Computed values

Crystal, Space group, Case, Method, Remark, Result
Zn2HfO4, "Fd-3m, no. 227", -, r2SCAN meta-GGA, -, lowest optical phonon at the zone centre (negative if imaginary) 109.0 cm⁻¹; mean lattice thermal conductivity at 300 K 8.739 W/(m K); mean lattice thermal conductivity at 300 K with a single isotope of each element 8.794 W/(m K)
K2Ag2SeTe, "P-6m2, no. 187", -, SCAN+rVV10, doubtful: the gap is so narrow that the bands may be crossed or inverted, calculated smallest direct gap 0.118 eV
Al3NAs2, I-4m2, -, PET-OMat-S (machine-learned potential), -, volume 18 Å³/atom
HfIn2, P4/mmm, -, r2SCAN meta-GGA, -, volume 23 Å³/atom
LiFeBr4, "I-4, no. 82", -, DFT (PBEsol), -, electron effective mass 3.47 m_e
Pd3TeS5, "Cm, no. 8", -, HSE06+D3(BJ), -, formation energy -0.3 eV/atom
Y2Au2SO3, "Pm, no. 6", -, r2SCAN meta-GGA, -, formation energy -2.1 eV/atom
ZrN (zirconium(III) nitride), "P-62m, no. 189", +2.4% biaxial strain in the (0001) plane, HSE06 hybrid DFT, -, lowest optical phonon at the zone centre (negative if imaginary) 120.8 cm⁻¹
EuAgTeF, P4/nmm, -, HSE06 hybrid DFT, -, volume 23 Å³/atom
Te3SeO8, "Pm, no. 6", -, DFT-LDA, -, calculated band gap 3.3 eV
TaVSi2As2, "P4mm, no. 99", -, DFT (PBEsol), -, calculated band gap 0.0 eV
TiSi2O6, P-31m, -, DFT-LDA, -, static dielectric constant 24
RbLi2F3, "I4/mmm, no. 139", -, DFT (PBEsol), -, elastic constant C33 86.74 GPa; elastic constant C44 18.69 GPa; Poisson's ratio (Hill average) 0.341
ordered W0.5Mo1.5Ta, "Cmm2, no. 35", -, SevenNet-l3i5 (machine-learned potential), without LO-TO splitting, highest zone-center phonon 216 cm-1
NiTe (nickel monotelluride), "R3m, no. 160", on the lattice of PdTe, r2SCAN meta-GGA, -, mean distance to the nearest neighbour 2.610 Å; mean distance from the Ni site to its 7 nearest neighbours 2.687 Å
Sn5GeSi3C, "Cm, no. 8", at 0.5 GPa, r2SCAN meta-GGA, without LO-TO splitting, highest zone-center phonon 551 cm-1
BaLaIr2Ge6, Amm2, -, DFT (PBEsol), -, density of states within about 0.2 eV of the Fermi level 0.319 states/eV per atom; shear modulus (Hill average) 55.58 GPa; Young's modulus (Hill average) 141.6 GPa; Poisson's ratio (Hill average) 0.273; longitudinal speed of sound in a polycrystal 4.436 km/s; transverse speed of sound in a polycrystal 2.477 km/s
TaTiSb, "P4/nmm, no. 129", -, PET-MAD-S 1.6 (machine-learned potential), -, volume 19 Å³/atom
Al4SiGe3P4, "Cm, no. 8", "+2% biaxial strain in the (001) plane, other dimensions held", GLLB-SC, -, calculated band gap 1.0 eV
K4SiGeP4, I222, -1% uniaxial strain along [001], PET-MAD-S 1.6+D3(BJ) (machine-learned potential), -, "energy relative to the unstrained cell 0.383 meV/atom; uniaxial stress, positive in tension -0.475 GPa"
Ca2RuZn6, "P-3m1, no. 164", -, r²SCAN+rVV10+SOC, -, formation energy -0.2 eV/atom
ordered Si0.5Sn0.5, "P-6m2, no. 187", -, DFT (PBEsol), doubtful: the gap is so narrow that the bands may be crossed or inverted, calculated smallest direct gap 0.093 eV
HfMo2O, "Cmmm, no. 65", -, AM05, -, density of states within about 0.2 eV of the Fermi level 0.656 states/eV per atom; mean Fermi velocity 4.109 10⁵ m/s
Cu2InGaS4, "I-4, no. 82", -, HSE06 hybrid DFT, -, calculated band gap 1.7 eV